compound  space group  case  method  remark  result
La3PS2  C2/m  -  PET-OMAD-S (machine-learned potential)  -  maximum phonon frequency at Γ (simulation cell) 261.5 cm^-1
AgFrO2  Cmcm  -  DFT (r2SCAN)  -  maximum phonon frequency at Γ (simulation cell) 588.7 cm^-1
CdPb4Se5  I4/m  -  PET-MAD-S 1.6 (machine-learned potential)  -  maximum phonon frequency at Γ (simulation cell) 140.3 cm^-1
SrZn2Cl2F4  Cm  -  DFT (PBEsol)  -  maximum phonon frequency at Γ (simulation cell) 417.2 cm^-1
SnTi2CaSrO8  Cm  -  MACE-MPA-0 (machine-learned potential)  -  maximum phonon frequency at Γ (simulation cell) 635.1 cm^-1
LiCN  R3m  -  DFT (PBEsol)  -  maximum phonon frequency at Γ (simulation cell) 2132 cm^-1
Ba2I3Br  P-4m2  -  HSE06+D3  -  maximum phonon frequency at Γ (simulation cell) 98.81 cm^-1; energy of mixing ΔE_mix (reference states: BaI2 and BaBr2, both in space group Fm-3m) 17.77 meV/atom
InGa3As4  Amm2  -  GFN1-xTB (tight binding)  -  maximum phonon frequency at Γ (simulation cell) 249.2 cm^-1; energy of mixing ΔE_mix (reference states: InAs and GaAs, both in space group P42/mnm) -126.4 meV/atom
LaAsO4  I4_1/amd  -  DFT (r2SCAN)  -  maximum phonon frequency at Γ (simulation cell) 853.9 cm^-1
CsRbK2O4  C2  -  DFT (r2SCAN)  -  maximum phonon frequency at Γ (simulation cell) 829.0 cm^-1; energy of mixing ΔE_mix (reference states: CsKO2 and RbKO2, both in space group C2/c) 2.138 meV/atom
Ga2PSb  I-42d  -  DFT (LDA)  -  maximum phonon frequency at Γ (simulation cell) 363.4 cm^-1
KLuS2  P-3m1  -  DFT (r2SCAN)  -  maximum phonon frequency at Γ (simulation cell) 286.4 cm^-1
HgZn4Te5  I-4  -  DFT (PBEsol)  -  maximum phonon frequency at Γ (simulation cell) 183.4 cm^-1; orientationally averaged effective hole mass (harmonic average) 0.149 m0
HgNaTe  C2/m  -  DFT (r2SCAN)  -  maximum phonon frequency at Γ (simulation cell) 196.2 cm^-1
MgAs3P  Pc  -  hybrid DFT (HSE06)  -  maximum phonon frequency at Γ (simulation cell) 394.6 cm^-1; energy of mixing ΔE_mix (reference states: MgP4 and MgAs4, both in space group P21/c) 21.24 meV/atom
Na3Fr2ICl4  Cm  -  DFT (r2SCAN)  doubtful: this method may have relaxed the cell to another structure than the given one  maximum phonon frequency at Γ (simulation cell) 235.8 cm^-1
Hg6SeSTe4  C2  -  hybrid DFT (HSE06)  -  maximum phonon frequency at Γ (simulation cell) 331.4 cm^-1; energy of mixing ΔE_mix (reference states: Hg3SeTe2 and Hg3STe2, both in space group C2) 0.339 meV/atom
chalcopyrite AlAgS2  I-42d  -  r2SCAN+D3(BJ)-ATM  -  maximum phonon frequency at Γ (simulation cell) 448.6 cm^-1
InMnAgTe3  P1  (100)-plane biaxial strain: +3%, cell clamped out of plane  DFT (r2SCAN)  -  maximum phonon frequency at Γ (simulation cell) 176.5 cm^-1; maximum site-projected spin moment 4.534 μ_B; E_strained − E_unstrained 15.68 meV/atom; half-trace of the in-plane stress tensor (compression negative) 2.362 GPa
Zn2SiO4  Fd-3m  -  r2SCAN+D3(BJ)-ATM  -  maximum phonon frequency at Γ (simulation cell) 835.3 cm^-1
Tl2Li2SSe3  C2  -  optB88-vdW  -  maximum phonon frequency at Γ (simulation cell) 381.1 cm^-1
Zn3MnTe4  P-42m  biaxially strained by +0.8% in the (110) plane  PET-OMat-S+D3(BJ) (machine-learned potential)  -  maximum phonon frequency at Γ (simulation cell) 213.7 cm^-1; E_strained − E_unstrained 0.979 meV/atom; half-trace of the in-plane stress tensor (compression negative) 0.661 GPa
InLaTe2  R3m  -  DFT (PBEsol)  -  maximum phonon frequency at Γ (simulation cell) 131.9 cm^-1
InAgTeSe  I2_12_12_1  -  DFT (r2SCAN)  -  maximum phonon frequency at Γ (simulation cell) 193.2 cm^-1; energy of mixing ΔE_mix (reference states: AgInTe2 and AgInSe2, both in space group I-42d) 11.83 meV/atom